formula & case & theory & remark & transition level above valence band of Si (0/-1) [eV] \\
\hline
interstitial oxygen near the interface between SiO$_2$ and Si(111) & host a-SiO$_2$, depth from interface 2: 5.6 Å, bonded neighbors: 2 Si at q = 0, 2 Si at q = -2 & TASK & one site in one model; one charge is only metastable; the defect moves or rebonds away from this site; the same calculation in HSE06 missed its lab check & -0.50 \\